1. hafnium dioxide (HfO₂) [Pca2₁], Al atom occupying a Hf lattice site next to the H interstitial, lowest-energy configuration for each charge state: HSE06 (remark: not checked against measurements) transition level above valence band (0/-2) 4.47 eV, pressure coefficient of the transition level's height above the valence band (0/-2) 8 meV/GPa, pressure coefficient of the transition level's depth below the conduction band (0/-2) 1 meV/GPa